At the r2SCAN+D3(BJ)-ATM level, a neutral titanium-site vacancy in TiTaPt₂Al₄ (Pmm2) (32 atoms per supercell) shows a density of states within about 0.4 eV of the Fermi level of 0.561 states/eV per atom. At the DFT-PBEsol level, a neutral nickel-site vacancy (next to 12 Ni) in VNi₇ (Fm-3m) (32 atoms per supercell) shows a density of states within about 0.4 eV of the Fermi level of 1.326 states/eV per atom, a spin polarisation near the Fermi level of -29.09 %, a net spin moment of the cell of 7.587 μB and a largest spin moment on one atom of 0.793 μB. According to DFT-r2SCAN, In substituting for Ge (9-fold site) in LaNi6Ge4 (P-6m2) (1 in 12) has a density of states within about 0.4 eV of the Fermi level of 0.574 states/eV per atom. According to DFT-HSE06, La₂AuCu₂ (P4/mbm) has a density of states within about 0.4 eV of the Fermi level of 0.614 states/eV per atom.